First-principles data

Q: What does HSE06 give for a W-for-Nb substitution (W_Nb) in ferroelectric lithium niobate (R3c) (remark: a less sure level; a charge may not be stable)?
A: The full width at half maximum of the emission band at room temperature for hole capture at charge 0 is 0.72 eV.

Task: estimate the HSE06-D3(BJ)//r2SCAN+rVV10 result for the reaction Zr* + 4 F* + 2 Ga(NMe2)3(g) → Zr vacancy + ZrF2(NMe2)2(g) + 2 GaF(NMe2)2(g) at a top Zr atom (originally bonded to already come out onto the surface, 6.4 Å from its site, and has 6 F) on m-ZrO2(-111) fluorinated to 18.0 F per nm² (reconstructed surface, 1.33 nm² cell) (remark: r2SCAN+rVV10 missed its lab check on which materials etch; the surface has many rebuilt forms, and lower ones may exist; the surface is metastable, as it has a lower form).
Answer: overall reaction energy per atom removed 3.28 eV

Task: estimate the HSE06 result for the N_O defect in a-In-Ga-Zn-O with a cation ratio of In:Ga:Zn = 1:1:2 (host O site with Zn/In/Zn/In neighbours originally at 1.98/2.11/2.13/2.21 Å) (remark: a learned potential made the glass; not checked against measurements, and a related check on crystals missed; one site in one model).
Answer: O vacancy filling energy relative to ½N2 (q = 0 empty, q = -1 filled, E_F at the CBM, negative if exothermic) 0.19 eV and O vacancy filling energy relative to ½N2 (q = +2 empty, q = -1 filled, E_F at the CBM, negative if exothermic) -0.57 eV

Q: What does LDA give for wurtzite GaN doped with 33.3% Y on the cation sites ((0001) thin film under +1% biaxial strain, one quasirandom Ga32Y16N48 supercell, monodomain state) (remark: the same calculation in r2SCAN+rVV10 missed its lab check)?
A: The clamped-film piezoelectric coefficient d33,f along the film normal is 10.51 pm/V.

Q: What does r2SCAN+rVV10 give for HCl adsorbed on hydroxylated monoclinic ZrO2(001), with 7.5 bridging OH per nm² (coverage 0.93 per nm², intact) (remark: not checked against measurements; at best metastable, as a reacted form is lower in r2SCAN+rVV10)?
A: The adsorbate binding energy E_b (more negative = stronger binding) is -0.42 eV.

Task: estimate the rev-vdW-DF2 result for the reaction Mo(N(CH3)2)* → Mo(CH3NCH2)* + H* on Mo/N-terminated β-Mo2N(001) (remark: this method puts whole depositions too far uphill).
Answer: energy of reaction with all species adsorbed separately -0.11 eV

Q: What does ωB97M-V//r2SCAN+rVV10 give for the reaction H* + H* → H2(g) (recombinative desorption) at two bonded surface atoms (Ga-H and N-H) on otherwise clean GaN(10-10), with one Al atom in the nearest like top site that isn't bonded to the site (lateral cell area of 1.32 nm²) (remark: r2SCAN+rVV10 missed its lab check on barriers)?
A: The energy barrier is 2.69 eV and the energy barrier of the reverse surface reaction, from adsorbed products is 0.83 eV.

Q: What does harmonic transition-state theory on RPBE//rev-vdW-DF2 give for the reaction Ru(EtCp)2* → Ru(EtCp)* + (EtCp)* on Ru(10-15)?
A: The log10(k_rev/s⁻¹) at 300 °C, per site at unit coverages is -9.2 and the log10 of the reactive uptake coefficient per gas-surface collision at T = 300 °C is -6.2.

Task: estimate the r2SCAN+rVV10 result for a single Ru adatom on bare β-Si3N4(0001) (remark: this method missed its lab check on metal adatoms; the surface is metastable, as it has a lower form).
Answer: atomic adsorption energy with respect to the isolated atom (negative means binding) -5.319 eV

Task: estimate the HSE06-D3(BJ)//r2SCAN+rVV10 result for 1-hexyne adsorbed on a-HfO2 with an OH site density of 6.7 sites/nm² (slab cell with a surface area of 1.19 nm²) (remark: not checked against measurements; one patch of a glass that a learned potential made).
Answer: molecular ΔE_ads (negative for binding) -1.14 eV

Q: What does r2SCAN+rVV10 give for Zn-Si codoped zincblende GaN with 8.33% and 8.33% of the cations replaced, respectively (σ = 0, single SQS configuration, Ga40Zn4Si4N48)?
A: The cell volume normalised by the number of cation sites is 22.29 Å³.

Task: estimate the DD-PBE0 result for an O vacancy in amorphous In-Ga oxide (In:Ga = 1:1) (180-atom sample no. 1, Fermi level at the conduction band minimum, against ½O2) (remark: a learned potential made the glass; not checked against measurements).
Answer: E_f at the most stable site (q = 0) 2.24 eV

Task: estimate the HSE06 ΔSCF result for an O atom (bonded to 2 Si at 1.60 to 1.75 Å with an angle of 116°; 2.3 Å from the defect's centre; 1.0 Å into the amorphous SiO2 from the interface) at interstitial H (charge -1; 0.6 Å into the amorphous SiO2 from the interface) in a stack of SiO2/Si(111) (remark: atoms' shifts narrowly missed their lab check; one small model of the interface).
Answer: O 1s CLS vs. mean BE inside defect-free a-SiO2 -2.44 eV

Q: What does r2SCAN + dilute-defect thermodynamics give for a Si vacancy (V_Si) in TiSi (titanium monosilicide) (Pnma) (remark: this method missed its lab check on diffusion in compounds; uses lower magnetic states in which it wasn't relaxed)?
A: The effective defect formation energy E_f,eff from the local Arrhenius slope of concentration at 300 °C, stoichiometric compound is 2.31 eV, the apparent defect formation energy at 300 °C, 0.2 at.% excess Si is 4.16 eV and the apparent defect formation energy at 300 °C, 0.2 at.% excess Ti is 0.63 eV.

Task: estimate the optB88-vdW//rev-vdW-DF2 result for the reaction cyclo[CH(SiH3)CHCHCHCH]* → cyclo[CH(SiH2)CHCHCHCH]* + H* on Si/Ti-terminated C54-TiSi2(131) (axes a < b < c) (remark: not checked against measurements; an adsorbate has partly split).
Answer: energy of reaction with all species adsorbed separately -0.01 eV

Task: estimate the r2SCAN+rVV10 result for HfO2 (polar orthorhombic, No. 29) doped with Al and V on 3.12% and 3.12% of the cation sites respectively (σ = 0, single SQS configuration, Hf30AlVO64) (remark: not checked against measurements).
Answer: one third of the trace of the optical dielectric tensor 4.82

Task: estimate the B2GP-PLYP-D3(BJ)//ωB97X-D3(BJ) result for the ionizing electron–molecule collision e + Rh(PF3) → PF3 + Rh⁺ + 2e in the gas phase (remark: not checked against measurements; an atom's spin-orbit lowering may be too small).
Answer: thermodynamic energy threshold E_thr at 0 K 9.78 eV

Q: What does HSE06 ΔSCF on r2SCAN+rVV10 geometries give for a Si atom (in C3H9Si; bonded to 3 C, and to O of the surface) of the adsorbed product of the step SiMe3(NMe2) → SiMe3* + NMe2* on bare β-Ga2O3(010) (coverage 0.73 per nm²) (remark: not checked against measurements; the surface is metastable, as it has a lower form; the product may have lower forms)?
A: The Si 2p3/2 core-level shift (CLS) referenced to Si with one N and 3 C neighbors in the free SiMe3(NMe2) molecule is 1.08 eV.

Q: What does HSE06 give for N on O's site next to interstitial H in Si2N2O (Cmc21) (charge -1, spin 1/2, about Cs symmetry, nucleus: N with 1 H at 1.03 Å and 2 Si at 1.70 Å, part of the defect, 1.7 Å from the atom with the most spin) (remark: this charge is never the stable one)?
A: The integrated p spin density inside the atomic PAW sphere is -0.003 electrons.

Q: What does r2SCAN+rVV10 give for AlMe3 adsorbed on GaAs(100)-(2×2), ending in As dimers with one H each (coverage 0.78 per nm², intact) (remark: not checked against measurements)?
A: The E_ads (vs. ½ Al2Me6) is -0.34 eV.

Q: What does r2SCAN+rVV10 give for W_2 cluster on monolayer WS2 (lowest-energy geometry found, no chemical reaction with the support) (remark: this method missed its lab check; rests on an intact structure that is metastable against reacting with the surface)?
A: The E_b = [n E_adatom/slab − E_cluster/slab − (n − 1) E_slab]/n is 1.43 eV, the energy to remove one atom from the cluster as an isolated adatom is 2.86 eV, the energy per atom above the bulk-metal reference is 5.50 eV and the E_b/n relative to isolated gas-phase atoms (positive = bound) is 2.85 eV.

Q: What does LAK on r2SCAN geometries give for an In atom (bonded to 6 O; 2.76 Å from the defect) at interstitial H (charge +1; as a hydroxyl; nearest metals Ga at 2.3 Å, Ga at 2.3 Å, Zn at 2.7 Å, In at 2.8 Å and Zn at 3.0 Å) in a-In–Ga–Zn–O with cation ratio In:Ga:Zn = 2:1:2 (remark: such values missed their lab check, which had only other elements; a learned potential made the glass)?
A: The ¹¹⁵In NQCC (C_Q) is -78 MHz.

Q: What does r2SCAN+rVV10//rev-vdW-DF2 give for CHCHCC adsorbate on CoSi2(111), Si-terminated (remark: the same calculation in rev-vdW-DF2 missed its lab check)?
A: The formation energy relative to CH4(g) and H2(g) is 6.46 eV.

Task: estimate the ωB97M-V without VV10//ωB97X-D3(BJ) result for gaseous SiFBr2 (name: dibromofluorosilyl radical).
Answer: dipole moment μ 0.84 D

Q: What does r²SCAN give for normal-density amorphous SiO2 prepared by bond switching with a single In interstitial (+2 charge state, Fermi level at the middle of the gap, averaged over supercells using the most stable site in each) (remark: not checked against measurements; the glass is a bond-switching model)?
A: The solution energy with respect to elemental bulk In is 3.71 eV and the solution energy referenced to the isolated In atom is 1.31 eV.

Task: estimate the harmonic transition-state theory on rev-vdW-DF2 result for the reaction Ru(cyclo[C(CHCH3)CHCHCHCH])* → Ru* + cyclo[C(CHCH3)CHCHCHCH]* on Al-terminated RuAl(100) (remark: this method missed its lab check on barriers; DFT didn't follow the whole path; the saddle is mainly another motion than the bond's breaking).
Answer: log10(k_1/s⁻¹), forward step, T = 200 °C 1.3, log10(k_1/s⁻¹), forward step, T = 300 °C 3.4, log10(k_1/s⁻¹), forward step, T = 400 °C 4.8 and log10(k_rev/s⁻¹) at 300 °C, per site at unit coverages 8.0

Task: estimate the HSE06 on r2SCAN geometries result for an O atom (neighbours Ga at 1.87 Å (which has 4 O), Zn at 1.98 Å (3 O), Zn at 2.01 Å (5 O), Zn at 2.15 Å (4 O); 2.55 Å from the defect) at an O vacancy holding one H (charge +1; as H on metal; the missing O was bonded to 1 In and 3 Zn; nearest metals Zn at 1.9 Å, Zn at 1.9 Å, Zn at 1.9 Å, In at 2.4 Å and Zn at 3.4 Å) in a-In–Ga–Zn–O with cation ratio In:Ga:Zn = 1:1:4 (remark: such values missed their lab check; a learned potential made the glass; the sign means little, as η is near 1).
Answer: ¹⁷O C_Q -3.67 MHz and asymmetry parameter η of the electric field gradient tensor 0.93

Task: estimate the ωB97M-V//ωB97X-D3(BJ) result for the gas-phase reaction Mo(cyclo[CH2CHCHCHCHCHCH])(CO)2 + SiH3NHSiH3 → MoH(cyclo[CH2CHCHCHCHCHCH])(N(SiH3)2)(CO)2 (second reactant: a molecular model of an imide bridge; surface modeled: silicon nitride) (remark: not checked against measurements).
Answer: H(products) − H(reactants) at 298 K -58.1 kJ mol⁻¹, ΔG_rxn (100 °C, 1 bar) 17.4 kJ mol⁻¹, ΔG_rxn (200 °C, 1 bar) 37.3 kJ mol⁻¹, ΔG_rxn (300 °C, 1 bar) 56.9 kJ mol⁻¹ and ΔG_rxn (400 °C, 1 bar) 76.3 kJ mol⁻¹

Q: What does r2SCAN with semicore states give for a Zn atom (bonded to 4 O at 1.90 to 2.11 Å) in a-In–Ga–Zn–O with cation ratio In:Ga:Zn = 2:1:1 (quenched structure 7, no defects) (remark: such values missed their lab check; a learned potential made the glass)?
A: The electric quadrupole interaction constant C_Q(⁶⁷Zn) is 31.8 MHz.

Q: What does r²SCAN give for a C-for-Si substitution (C_Si) in NiSi (nickel monosilicide) (Pnma) (remark: not checked against measurements)?
A: The relative formation energy of C (most stable site = 0) under extreme Ni-rich conditions, at which a native defect forms at no energy cost is 0.00 eV, the relative formation energy of C (most stable site = 0) under extreme Si-rich conditions, at which a native defect forms at no energy cost is 2.96 eV and the ΔE_f relative to the most stable C site (midpoint chemical potentials) is 0.86 eV.

Task: estimate the rev-vdW-DF2//r2SCAN+rVV10 result for the reaction Sc(HCOO)* + HCOOH(g) → Sc(HCOO)2* + H* (on O) at a top Sc atom (originally bonded to 5 O) on adsorbate-free Sc2O3(111) (bixbyite) (A = 1.67 nm² per surface cell) (remark: not checked against measurements; a state may be metastable).
Answer: ΔE_rxn for the ligand-uptake step -1.22 eV

Task: estimate the r2SCAN+rVV10//rev-vdW-DF2 result for CN overlayer on CsCl-structured RuSi(110) with both Ru and Si exposed (lateral cell area: 0.97 nm²) (remark: not checked against measurements; the surface itself rearranges; at best metastable in rev-vdW-DF2; a forced packing, past saturation).
Answer: average formation energy per adsorbate at a coverage of 14.4 nm⁻², relative to gas-phase CH4, NH3 and H2 4.16 eV